ZrPd intermetallic [Cmcm], r2SCAN-relaxed structure, a < c < b by LAK + Boltzmann transport with a constant mean free path (remark: not checked against measurements; the lattice has imaginary phonons at 295 K in one or more functionals) -> three-axis average of the transverse orbital MR at a field-mean free path product of 100 T nm 1.1 %, three-axis average of the transverse orbital MR at a field-mean free path product of 1000 T nm 33 %, three-axis-averaged longitudinal orbital magnetoresistance at Bλ = 100 T·nm 0.55 %, three-axis-averaged longitudinal orbital magnetoresistance at Bλ = 1000 T·nm 16 %
SrIr2B2 [Fddd], r2SCAN structure, axes a < b < c by r2SCAN + spin-orbit coupling + Boltzmann transport with a constant mean free path (remark: not checked against measurements) -> three-axis average of the transverse orbital MR at a field-mean free path product of 100 T nm 1.6 %, three-axis average of the transverse orbital MR at a field-mean free path product of 1000 T nm 53 %, three-axis-averaged longitudinal orbital magnetoresistance at Bλ = 100 T·nm 0.64 %, three-axis-averaged longitudinal orbital magnetoresistance at Bλ = 1000 T·nm 12 %
hafnium copper germanide (Hf₂CuGe₄) [Cmcm], after r2SCAN structural relaxation, unit cell with c < a < b by PBEsol + Boltzmann transport with a constant mean free path (remark: not checked against measurements) -> three-axis average of the transverse orbital MR at a field-mean free path product of 100 T nm 4.2 %, three-axis average of the transverse orbital MR at a field-mean free path product of 1000 T nm 90 %, three-axis-averaged longitudinal orbital magnetoresistance at Bλ = 100 T·nm 2.1 %, three-axis-averaged longitudinal orbital magnetoresistance at Bλ = 1000 T·nm 26 %
Li₂CuSn₂ intermetallic [I4₁/amd], DFT-r2SCAN optimised crystal structure by r2SCAN + Boltzmann transport with a constant mean free path (remark: not checked against measurements) -> three-axis average of the transverse orbital MR at a field-mean free path product of 100 T nm 2.5 %, three-axis average of the transverse orbital MR at a field-mean free path product of 1000 T nm 50 %, three-axis-averaged longitudinal orbital magnetoresistance at Bλ = 100 T·nm 1.0 %, three-axis-averaged longitudinal orbital magnetoresistance at Bλ = 1000 T·nm 19 %
Ca5Pd2 [C2/c], r2SCAN structure, axes b < c < a by r2SCAN + spin-orbit coupling + Boltzmann transport with a constant mean free path (remark: not checked against measurements) -> three-axis average of the transverse orbital MR at a field-mean free path product of 100 T nm 4.6 %, three-axis average of the transverse orbital MR at a field-mean free path product of 1000 T nm 99 %, three-axis-averaged longitudinal orbital magnetoresistance at Bλ = 100 T·nm 2.7 %, three-axis-averaged longitudinal orbital magnetoresistance at Bλ = 1000 T·nm 49 %
lanthanum platinum boride (LaPt₂B) [P6₂22], DFT-r2SCAN optimised crystal structure by LAK + Boltzmann transport with a constant mean free path (remark: not checked against measurements) -> three-axis average of the transverse orbital MR at a field-mean free path product of 100 T nm 1.4 %, three-axis average of the transverse orbital MR at a field-mean free path product of 1000 T nm 46 %, three-axis-averaged longitudinal orbital magnetoresistance at Bλ = 100 T·nm 0.42 %, three-axis-averaged longitudinal orbital magnetoresistance at Bλ = 1000 T·nm 8.8 %
yttrium gallium iodide (YGaI) [P-3m1], DFT-r2SCAN optimised crystal structure by PBEsol + Boltzmann transport with a constant mean free path (remark: not checked against measurements; without dispersion, so weakly bound layers or chains may lie too far apart) -> three-axis average of the transverse orbital MR at a field-mean free path product of 100 T nm 1.0 %, three-axis average of the transverse orbital MR at a field-mean free path product of 1000 T nm 46 %, three-axis-averaged longitudinal orbital magnetoresistance at Bλ = 100 T·nm 0.11 %, three-axis-averaged longitudinal orbital magnetoresistance at Bλ = 1000 T·nm 2.8 %
cubic Laves phase LaOs₂, DFT-r2SCAN optimised crystal structure by r2SCAN + Boltzmann transport with a constant mean free path (remark: not checked against measurements) -> three-axis average of the transverse orbital MR at a field-mean free path product of 100 T nm 1.7 %, three-axis average of the transverse orbital MR at a field-mean free path product of 1000 T nm 31 %, three-axis-averaged longitudinal orbital magnetoresistance at Bλ = 100 T·nm 1.2 %, three-axis-averaged longitudinal orbital magnetoresistance at Bλ = 1000 T·nm 27 %
BaPt intermetallic [P6₃/mmc], DFT-r2SCAN optimised crystal structure by LAK + Boltzmann transport with a constant mean free path (remark: not checked against measurements) -> three-axis average of the transverse orbital MR at a field-mean free path product of 100 T nm 3.3 %, three-axis average of the transverse orbital MR at a field-mean free path product of 1000 T nm 82 %, three-axis-averaged longitudinal orbital magnetoresistance at Bλ = 100 T·nm 1.4 %, three-axis-averaged longitudinal orbital magnetoresistance at Bλ = 1000 T·nm 24 %
barium osmium antimonide (BaOs₄Sb₁₂) [Im-3], DFT-r2SCAN optimised crystal structure by LAK + Boltzmann transport with a constant mean free path (remark: not checked against measurements) -> three-axis average of the transverse orbital MR at a field-mean free path product of 100 T nm 5.8 %, three-axis average of the transverse orbital MR at a field-mean free path product of 1000 T nm 100 %, three-axis-averaged longitudinal orbital magnetoresistance at Bλ = 100 T·nm 2.5 %, three-axis-averaged longitudinal orbital magnetoresistance at Bλ = 1000 T·nm 33 %
KPb2 [P63/mmc], r2SCAN structure by r2SCAN + spin-orbit coupling + Boltzmann transport with a constant mean free path (remark: not checked against measurements) -> three-axis average of the transverse orbital MR at a field-mean free path product of 100 T nm 2.6 %, three-axis average of the transverse orbital MR at a field-mean free path product of 1000 T nm 61 %, three-axis-averaged longitudinal orbital magnetoresistance at Bλ = 100 T·nm 0.70 %, three-axis-averaged longitudinal orbital magnetoresistance at Bλ = 1000 T·nm 15 %
Sc3Rh5B2 [P4/mbm], r2SCAN structure by PBEsol + Boltzmann transport with a constant mean free path (remark: not checked against measurements) -> three-axis average of the transverse orbital MR at a field-mean free path product of 100 T nm 3.2 %, three-axis average of the transverse orbital MR at a field-mean free path product of 1000 T nm 64 %, three-axis-averaged longitudinal orbital magnetoresistance at Bλ = 100 T·nm 1.8 %, three-axis-averaged longitudinal orbital magnetoresistance at Bλ = 1000 T·nm 32 %
LaCuSn [P63/mmc], r2SCAN structure by PBEsol + Boltzmann transport with a constant mean free path (remark: not checked against measurements) -> three-axis average of the transverse orbital MR at a field-mean free path product of 100 T nm 2.9 %, three-axis average of the transverse orbital MR at a field-mean free path product of 1000 T nm 82 %, three-axis-averaged longitudinal orbital magnetoresistance at Bλ = 100 T·nm 0.49 %, three-axis-averaged longitudinal orbital magnetoresistance at Bλ = 1000 T·nm 9.1 %
scandium nickel silicide (ScNi₂Si₂) [I4/mmm], DFT-r2SCAN optimised crystal structure by PBEsol + Boltzmann transport with a constant mean free path (remark: not checked against measurements) -> three-axis average of the transverse orbital MR at a field-mean free path product of 100 T nm 0.73 %, three-axis average of the transverse orbital MR at a field-mean free path product of 1000 T nm 25 %, three-axis-averaged longitudinal orbital magnetoresistance at Bλ = 100 T·nm 0.37 %, three-axis-averaged longitudinal orbital magnetoresistance at Bλ = 1000 T·nm 11 %
titanium copper germanide (TiCuGe) [Pnma], r²SCAN geometry, b < a < c setting by HSE06 + Boltzmann transport with a constant mean free path (remark: not checked against measurements) -> three-axis average of the transverse orbital MR at a field-mean free path product of 100 T nm 1.7 %, three-axis average of the transverse orbital MR at a field-mean free path product of 1000 T nm 48 %, three-axis-averaged longitudinal orbital magnetoresistance at Bλ = 100 T·nm 1.1 %, three-axis-averaged longitudinal orbital magnetoresistance at Bλ = 1000 T·nm 29 %
PtAg₃ intermetallic [Pm-3m], DFT-r2SCAN optimised crystal structure by PBEsol + Boltzmann transport with a constant mean free path (remark: not checked against measurements) -> three-axis average of the transverse orbital MR at a field-mean free path product of 100 T nm 1.8 %, three-axis average of the transverse orbital MR at a field-mean free path product of 1000 T nm 22 %, three-axis-averaged longitudinal orbital magnetoresistance at Bλ = 100 T·nm 0.15 %, three-axis-averaged longitudinal orbital magnetoresistance at Bλ = 1000 T·nm 2.5 %
Ni₃Sn intermetallic [Pmmn], r2SCAN-relaxed structure, a < c < b by PBEsol + Boltzmann transport with a constant mean free path (remark: not checked against measurements) -> three-axis average of the transverse orbital MR at a field-mean free path product of 100 T nm 1.2 %, three-axis average of the transverse orbital MR at a field-mean free path product of 1000 T nm 29 %, three-axis-averaged longitudinal orbital magnetoresistance at Bλ = 100 T·nm 0.89 %, three-axis-averaged longitudinal orbital magnetoresistance at Bλ = 1000 T·nm 18 %
WGe2 [Pnma], r2SCAN structure, axes b < a < c by LAK + Boltzmann transport with a constant mean free path (remark: not checked against measurements) -> three-axis average of the transverse orbital MR at a field-mean free path product of 100 T nm 2.8 %, three-axis average of the transverse orbital MR at a field-mean free path product of 1000 T nm 90 %, three-axis-averaged longitudinal orbital magnetoresistance at Bλ = 100 T·nm 1.0 %, three-axis-averaged longitudinal orbital magnetoresistance at Bλ = 1000 T·nm 14 %
Mg₃Pd intermetallic [P6₃/mmc], DFT-r2SCAN optimised crystal structure by LAK + Boltzmann transport with a constant mean free path (remark: not checked against measurements) -> three-axis average of the transverse orbital MR at a field-mean free path product of 100 T nm 2.9 %, three-axis average of the transverse orbital MR at a field-mean free path product of 1000 T nm 46 %, three-axis-averaged longitudinal orbital magnetoresistance at Bλ = 100 T·nm 1.7 %, three-axis-averaged longitudinal orbital magnetoresistance at Bλ = 1000 T·nm 25 %
LiSn intermetallic [P2/m], r²SCAN geometry, b < a < c setting by HSE06 + Boltzmann transport with a constant mean free path (remark: not checked against measurements) -> three-axis average of the transverse orbital MR at a field-mean free path product of 100 T nm 3.1 %, three-axis average of the transverse orbital MR at a field-mean free path product of 1000 T nm 56 %, three-axis-averaged longitudinal orbital magnetoresistance at Bλ = 100 T·nm 1.5 %, three-axis-averaged longitudinal orbital magnetoresistance at Bλ = 1000 T·nm 29 %
lutetium osmium silicide (LuOs₂Si₂) [I4/mmm], DFT-r2SCAN optimised crystal structure by LAK + Boltzmann transport with a constant mean free path (remark: not checked against measurements) -> three-axis average of the transverse orbital MR at a field-mean free path product of 100 T nm 0.71 %, three-axis average of the transverse orbital MR at a field-mean free path product of 1000 T nm 21 %, three-axis-averaged longitudinal orbital magnetoresistance at Bλ = 100 T·nm 0.30 %, three-axis-averaged longitudinal orbital magnetoresistance at Bλ = 1000 T·nm 8.9 %
lanthanum palladium arsenide (LaPdAs) [P6₃/mmc], DFT-r2SCAN optimised crystal structure by r2SCAN + spin-orbit coupling + Boltzmann transport with a constant mean free path (remark: not checked against measurements) -> three-axis average of the transverse orbital MR at a field-mean free path product of 100 T nm 2.1 %, three-axis average of the transverse orbital MR at a field-mean free path product of 1000 T nm 140 %, three-axis-averaged longitudinal orbital magnetoresistance at Bλ = 100 T·nm 0.052 %, three-axis-averaged longitudinal orbital magnetoresistance at Bλ = 1000 T·nm 0.98 %
hcp Sr, DFT-r2SCAN optimised crystal structure by r2SCAN + Boltzmann transport with a constant mean free path (remark: not checked against measurements) -> three-axis average of the transverse orbital MR at a field-mean free path product of 100 T nm 3.9 %, three-axis average of the transverse orbital MR at a field-mean free path product of 1000 T nm 90 %, three-axis-averaged longitudinal orbital magnetoresistance at Bλ = 100 T·nm 1.5 %, three-axis-averaged longitudinal orbital magnetoresistance at Bλ = 1000 T·nm 31 %
potassium boride (KB₆) [Pm-3m], DFT-r2SCAN optimised crystal structure by HSE06 + Boltzmann transport with a constant mean free path (remark: not checked against measurements) -> three-axis average of the transverse orbital MR at a field-mean free path product of 100 T nm 0.24 %, three-axis average of the transverse orbital MR at a field-mean free path product of 1000 T nm 13 %, three-axis-averaged longitudinal orbital magnetoresistance at Bλ = 100 T·nm 0.12 %, three-axis-averaged longitudinal orbital magnetoresistance at Bλ = 1000 T·nm 2.9 %
Pd5TlAs [P4/mmm], r2SCAN structure by r2SCAN + spin-orbit coupling + Boltzmann transport with a constant mean free path (remark: not checked against measurements) -> three-axis average of the transverse orbital MR at a field-mean free path product of 100 T nm 1.6 %, three-axis average of the transverse orbital MR at a field-mean free path product of 1000 T nm 46 %, three-axis-averaged longitudinal orbital magnetoresistance at Bλ = 100 T·nm 0.35 %, three-axis-averaged longitudinal orbital magnetoresistance at Bλ = 1000 T·nm 10 %
α-MgPd₃ [I4/mmm], DFT-r2SCAN optimised crystal structure by HSE06 + Boltzmann transport with a constant mean free path (remark: not checked against measurements) -> three-axis average of the transverse orbital MR at a field-mean free path product of 100 T nm 2.5 %, three-axis average of the transverse orbital MR at a field-mean free path product of 1000 T nm 53 %, three-axis-averaged longitudinal orbital magnetoresistance at Bλ = 100 T·nm 0.92 %, three-axis-averaged longitudinal orbital magnetoresistance at Bλ = 1000 T·nm 15 %
LaNiZn intermetallic [P-62m], DFT-r2SCAN optimised crystal structure by PBEsol + Boltzmann transport with a constant mean free path (remark: not checked against measurements) -> three-axis average of the transverse orbital MR at a field-mean free path product of 100 T nm 2.8 %, three-axis average of the transverse orbital MR at a field-mean free path product of 1000 T nm 56 %, three-axis-averaged longitudinal orbital magnetoresistance at Bλ = 100 T·nm 1.6 %, three-axis-averaged longitudinal orbital magnetoresistance at Bλ = 1000 T·nm 26 %
fluorite-type NbH₂, DFT-r2SCAN optimised crystal structure by r2SCAN + spin-orbit coupling + Boltzmann transport with a constant mean free path (remark: not checked against measurements) -> three-axis average of the transverse orbital MR at a field-mean free path product of 100 T nm 0.40 %, three-axis average of the transverse orbital MR at a field-mean free path product of 1000 T nm 14 %, three-axis-averaged longitudinal orbital magnetoresistance at Bλ = 100 T·nm 0.10 %, three-axis-averaged longitudinal orbital magnetoresistance at Bλ = 1000 T·nm 3.6 %
platinum gallium phosphide (Pt₅GaP) [P4/mmm], DFT-r2SCAN optimised crystal structure by PBEsol + Boltzmann transport with a constant mean free path (remark: not checked against measurements; the lattice has imaginary phonons at 295 K in one or more functionals) -> three-axis average of the transverse orbital MR at a field-mean free path product of 100 T nm 1.4 %, three-axis average of the transverse orbital MR at a field-mean free path product of 1000 T nm 45 %, three-axis-averaged longitudinal orbital magnetoresistance at Bλ = 100 T·nm 0.41 %, three-axis-averaged longitudinal orbital magnetoresistance at Bλ = 1000 T·nm 9.0 %
lithium copper germanide (LiCu₂Ge) [Fm-3m], DFT-r2SCAN optimised crystal structure by PBEsol + Boltzmann transport with a constant mean free path (remark: not checked against measurements) -> three-axis average of the transverse orbital MR at a field-mean free path product of 100 T nm 0.73 %, three-axis average of the transverse orbital MR at a field-mean free path product of 1000 T nm 21 %, three-axis-averaged longitudinal orbital magnetoresistance at Bλ = 100 T·nm 0.57 %, three-axis-averaged longitudinal orbital magnetoresistance at Bλ = 1000 T·nm 15 %
yttrium copper germanide (YCu₂Ge₂) [I4/mmm], DFT-r2SCAN optimised crystal structure by PBEsol + Boltzmann transport with a constant mean free path (remark: not checked against measurements) -> three-axis average of the transverse orbital MR at a field-mean free path product of 100 T nm 0.91 %, three-axis average of the transverse orbital MR at a field-mean free path product of 1000 T nm 26 %, three-axis-averaged longitudinal orbital magnetoresistance at Bλ = 100 T·nm 0.69 %, three-axis-averaged longitudinal orbital magnetoresistance at Bλ = 1000 T·nm 20 %
sodium platinum germanide (Na₃Pt₄Ge₄) [I-43m], DFT-r2SCAN optimised crystal structure by PBEsol + Boltzmann transport with a constant mean free path (remark: not checked against measurements) -> three-axis average of the transverse orbital MR at a field-mean free path product of 100 T nm 2.4 %, three-axis average of the transverse orbital MR at a field-mean free path product of 1000 T nm 36 %, three-axis-averaged longitudinal orbital magnetoresistance at Bλ = 100 T·nm 1.4 %, three-axis-averaged longitudinal orbital magnetoresistance at Bλ = 1000 T·nm 18 %